Simulation summary

Formula & System & Theory & Remark & Result \\
\hline
β-Si3N4(0001) with 6.0 NH2 and 6.0 NH per nm² & Si atom (in Cl2Si; bonded to 2 Cl, and to N and Si of the surface) of reacted SiCl2 (turned into Cl2H2NSi (with NH2 from the slab, on Si)), coverage 0.67 per nm² & PBEsol ΔSCF on r²SCAN+rVV10 geometries & not checked against measurements; other products may be lower & Si 2p3/2 BE shift from Si with 2 bonded Cl neighbors in SiCl2 vapor -3.53 eV \\
hydroxyl-covered monoclinic HfO2(-111) with OH densities of 2.3 nm⁻² (terminal) and 2.3 nm⁻² (bridging) & Si atom (bonded to 4 F, and to 2 O of the surface) of intact adsorbed SiF4, coverage 0.76 per nm² & PBEsol ΔSCF on r²SCAN+rVV10 geometries & not checked against measurements & Si 2p3/2 BE shift from Si with 4 bonded F neighbors in SiF4 vapor -3.48 eV \\
dried a-SiO2 with strained, exposed Si atoms and 1.4 free OH groups per nm² & Si atom (bonded to 3 H and N) of intact adsorbed SiH3(NiPr2), coverage 0.69 per nm² & r²SCAN ΔSCF on r²SCAN+rVV10 geometries & not checked against measurements; one small patch, and a learned potential made the glass; the surface is metastable, as it has a lower form; at best metastable, as a reacted form is lower & shift in Si 2p3/2 binding energy from that of Si bonded to 3 H and N in SiH3(NiPr2) vapor 0.92 eV; initial-state part of the Si 2p3/2 shift (relative to Si bonded to 3 H and N in gaseous SiH3(NiPr2)) 1.71 eV; final-state (screening) part of the Si 2p3/2 shift (relative to Si bonded to 3 H and N in gaseous SiH3(NiPr2)) -0.79 eV \\
bare, unpassivated NiSi(010) (space group No. 62, Pnma setting, b shortest) & Si atom (in SiH2; bonded to 2 H, and to 2 Si of the surface) of reacted SiH2I2 (split into SiH2 (on Ni and Si), I (on Ni) and I (on Si)), coverage 0.89 per nm² & PBEsol ΔSCF on r²SCAN+rVV10 geometries & not checked against measurements; the thin slab distorts; the surface is metastable, as it has a lower form; other products may be lower & Si 2p3/2 CLS (reference: Si bonded to 2 H and 2 I in SiH2I2 gas, adsorbate-free surface WF added) -3.55 eV \\
uncovered (0001) face of ruthenium & Si atom (bonded to N and 3 C; one of 2 alike) of intact adsorbed SiMe3(NHSiMe3), coverage 0.99 per nm² & PBEsol ΔSCF on r²SCAN+rVV10 geometries & not checked against measurements; at best metastable, as a reacted form is lower & core-level Si 2p3/2 binding-energy shift (relative to Si bonded to N and 3 C in gaseous SiMe3(NHSiMe3), after adding the adsorbate-free surface's work function) -0.30 eV \\
bare W(110) & Si atom (in C6H15O3Si; bonded to 3 O, and to W of the surface) of reacted Si(OEt)4 (split into C6H15O3Si (on W) and C2H5O (on W)), coverage 0.88 per nm² & RPBE ΔSCF on r²SCAN+rVV10 geometries & not checked against measurements; other products may be lower & core-level Si 2p3/2 binding-energy shift (relative to Si bonded to 4 O in gaseous Si(OEt)4, after adding the adsorbate-free surface's work function) -1.57 eV \\
uncovered (111) face of copper & Si atom (bonded to 3 H, and to 2 Cu of the surface) of intact adsorbed Si2H6, coverage 1.14 per nm² & r²SCAN ΔSCF on r²SCAN+rVV10 geometries & not checked against measurements; partly dissociated, with a bond stretched by over 18%; at best metastable, as a reacted form is lower & Si 2p3/2 binding energy shift with respect to Si bound to 3 H and another Si in gaseous Si2H6 (adsorbate-free surface's work function added) -1.93 eV; Si 2p3/2 BE shift due to initial-state effects (reference: Si attached to 3 H and one other Si in an isolated Si2H6 molecule, after addition of the work function of the surface without adsorbate) 1.11 eV; screening contribution to the Si 2p3/2 binding energy shift with respect to Si bound to 3 H and Si in gaseous Si2H6 (adsorbate-free surface work function added) -3.04 eV \\
bare CoSi2(111), ending in a Si-Co-Si trilayer & Si atom (bonded to 2 F, and to Co and Si of the surface) of intact adsorbed SiF2, coverage 0.91 per nm² & PBEsol ΔSCF on r²SCAN+rVV10 geometries & not checked against measurements & ΔBE(Si 2p3/2) vs. Si bonded to 2 F in gas-phase SiF2, after adding the work function Φ of the adsorbate-free surface -3.85 eV \\
uncovered (111) face of iridium & Si atom (in SiH; bonded to H, and to 3 Ir of the surface; one of 2 alike) of reacted Si2H6 (split into H2Si2 (on Ir) and 4 × H (on Ir)), coverage 0.98 per nm² & r²SCAN ΔSCF on r²SCAN+rVV10 geometries & not checked against measurements; other products may be lower & Si 2p3/2 binding energy shift with respect to Si bound to 3 H and another Si in gaseous Si2H6 (adsorbate-free surface's work function added) -1.21 eV; Si 2p3/2 BE shift due to initial-state effects (reference: Si attached to 3 H and one other Si in an isolated Si2H6 molecule, after addition of the work function of the surface without adsorbate) 2.06 eV; screening contribution to the Si 2p3/2 binding energy shift with respect to Si bound to 3 H and Si in gaseous Si2H6 (adsorbate-free surface work function added) -3.27 eV \\
InGaZnO4 (amorphous, 6.9 surface OH per nm²) & Si atom (in C6H18N3Si; bonded to 3 N, and to O of the surface) of reacted SiH(NMe2)3 (split into C6H18N3Si (on O) and H (on Ga)), coverage 0.86 per nm² & r²SCAN ΔSCF on r²SCAN+rVV10 geometries & not checked against measurements; one small patch, and a learned potential made the glass; the surface is metastable, as it has a lower form; other products may be lower & core-level Si 2p3/2 binding-energy shift (relative to Si bonded to H and 3 N in gaseous SiH(NMe2)3) 0.25 eV; initial-state part of the Si 2p3/2 shift (relative to Si bonded to H and 3 N in gaseous SiH(NMe2)3) 1.18 eV; final-state (screening) part of the Si 2p3/2 shift (relative to Si bonded to H and 3 N in gaseous SiH(NMe2)3) -0.93 eV \\
bare Rh(111) & Si atom (bonded to N and 3 C; one of 2 alike) of intact adsorbed SiMe3(NHSiMe3), coverage 1.01 per nm² & r²SCAN ΔSCF on r²SCAN+rVV10 geometries & not checked against measurements; at best metastable, as a reacted form is lower & core-level Si 2p3/2 binding-energy shift (relative to Si bonded to N and 3 C in gaseous SiMe3(NHSiMe3), after adding the adsorbate-free surface's work function) -0.48 eV; initial-state part of the Si 2p3/2 shift (relative to Si bonded to N and 3 C in gaseous SiMe3(NHSiMe3), after adding the adsorbate-free surface's work function) 1.00 eV; final-state (screening) part of the Si 2p3/2 shift (relative to Si bonded to N and 3 C in gaseous SiMe3(NHSiMe3), after adding the adsorbate-free surface's work function) -1.48 eV \\
clean (110) surface of RuAl & Si atom (bonded to 2 H and 2 I) of intact adsorbed SiH2I2, coverage 1.00 per nm² & RPBE ΔSCF on r²SCAN+rVV10 geometries & not checked against measurements; at best metastable, as a reacted form is lower & Si 2p3/2 CLS (reference: Si bonded to 2 H and 2 I in SiH2I2 gas, adsorbate-free surface WF added) -2.22 eV \\
uncovered (110) face of molybdenum & Si atom (bonded to 3 H, and to 3 Mo of the surface) of intact adsorbed Si2H6, coverage 0.89 per nm² & r²SCAN ΔSCF on r²SCAN+rVV10 geometries & not checked against measurements; partly dissociated, with a bond stretched by over 18%; at best metastable, as a reacted form is lower & Si 2p3/2 binding energy shift with respect to Si bound to 3 H and another Si in gaseous Si2H6 (adsorbate-free surface's work function added) -2.09 eV; Si 2p3/2 BE shift due to initial-state effects (reference: Si attached to 3 H and one other Si in an isolated Si2H6 molecule, after addition of the work function of the surface without adsorbate) 1.07 eV; screening contribution to the Si 2p3/2 binding energy shift with respect to Si bound to 3 H and Si in gaseous Si2H6 (adsorbate-free surface work function added) -3.16 eV \\
Si(100)-(2×1), with one OH and one H on each dimer, and every OH on the same side of the row & Si atom (in Cl2HSi; bonded to H and 2 Cl, and to O of the surface) of reacted SiHCl3 (split into Cl2H2OSi (with OH from the slab, with no bond to the surface) and Cl (on Si)), coverage 0.85 per nm² & PBEsol ΔSCF on r²SCAN+rVV10 geometries & not checked against measurements; other products may be lower & Si 2p3/2 XPS peak shift on the binding-energy scale (zero at Si bonded to H and 3 Cl in gas-phase SiHCl3) -2.20 eV \\
α-Al2O3 (0001) (hydroxylated, bridging OH: 15.3 nm⁻²) & Si atom (in H2ISi; bonded to 2 H and I, and to O of the surface) of the adsorbed product of the step O-H* + SiH2I2 → O-SiH2I* + HI, coverage 0.73 per nm² & HSE06 ΔSCF on r²SCAN+rVV10 geometries & not checked against measurements; the product may have lower forms & Si 2p3/2 XPS chemical shift vs. Si bonded to 2 H and 2 I in SiH2I2 vapor -2.14 eV \\
AlN(0001) with 75% NH2 and 25% NH3 on the top-layer Al sites & Si atom (in Cl5Si2; bonded to 2 Cl and Si, and to N of the surface) of reacted Si2Cl6 (split into Cl5H2NSi2 (with NH2 from the slab, with no bond to the surface) and Cl (on Al)), coverage 1.00 per nm² & HSE06 ΔSCF on r²SCAN+rVV10 geometries & not checked against measurements; the slab has an unscreened polarization field; other products may be lower & ΔEB(Si 2p3/2) relative to Si coordinated by 3 Cl and one Si in Si2Cl6 gas -2.43 eV \\